DFT (r2SCAN) gives MgBr2 (P-31m) a heat of formation of -1.6 eV per atom. As measured, MgBr2 (hexagonal, P-3m1) has a formation enthalpy of -524.3 kJ/mol (298 K).
DFT (r2SCAN) predicts that Fe7Ni8Ge8 (iron nickel germanide) (F-43m) has a crystallographic density Dx of 7.19 g cm⁻³, a decomposition energy ΔEd (compound minus competing phases) of 135 meV/atom, a cohesive energy per atom of 4.44 eV per atom and a DOS(EF) of 0.19 per eV per atom.
DFT (r2SCAN) predicts that Ti4Pt13Au3 intermetallic (P-3m1) has an average volume per atom of 15 Å³ per atom.
DFT (r2SCAN) predicts that CsZr18Se4S12 (Cmmm) has an average volume per atom of 21 Å³ per atom.
hybrid DFT (HSE06) gives Li4P2Se6 (P-31m) a net spin moment of 0.0 μ_B/atom.
DFT (r2SCAN) predicts that SrMg2As2 (strontium magnesium arsenide) (Pnma) has an average volume per atom of 25 Å³ per atom.
hybrid DFT (HSE06) gives Sn7Nb12O44 (P-1) a calculated smallest direct band-gap energy Eg,dir of 4.24 eV.
DFT (r2SCAN) gives Fe6Ge2P (P-62m) a net spin moment of 1.4 μ_B/atom.